* first saddle point along the Si–O bond-breaking path for Si(OSiH3)F2-OSiH3 (SiO2 cluster model) + F⁻ in water, 1 further explicit water, etchant at 1 mol/L, associative path; at this point: Si-F forms: B3LYP-D4/C-PCM Si–O distance to the leaving group 1.589 angstrom, modulus of the imaginary frequency ω_i 54 1/cm, r(Si–F, forming) 3.147 angstrom, angle between the forming bond and the leaving-group bond 76 deg
* intermediate in the aqueous cleavage of the Si-O bond of Si(OH)3-OGe(OH)3 (a cluster model of SiGe's oxide) by HO2⁻ (keeping its O-O bond), 3 further explicit waters, etchant at 1 mol/L, associative path; at this point: adduct: B3LYP-D4/C-PCM Si–O distance to the leaving group 1.678 angstrom